DFT results

RPBE//rev-vdW-DF2 run on CH3C(CH2)CH2* → CH3C(CH)CH2* + H* on the Al-terminated RuAl(100) surface finished: activation barrier from the adsorbed reactant = 1.47 eV
r2SCAN run on Ge in Fd-3m, #227, under [110] uniaxial compressive stress finished: distance between the Ge-Ge neighbours that the load stretches most (at 10% compressive strain) = 2.447 Å, distance between the Ge-Ge neighbours that the load stretches most (at 12% compressive strain) = 2.445 Å, distance between the Ge-Ge neighbours that the load stretches most (at 14% compressive strain) = 2.443 Å, distance between the Ge-Ge neighbours that the load stretches most (at 15% compressive strain) = 2.444 Å, distance between the Ge-Ge neighbours that the load stretches most (at 15.5% compressive strain) = 2.447 Å, distance between the Ge-Ge neighbours that the load stretches most (at 16% compressive strain) = 2.456 Å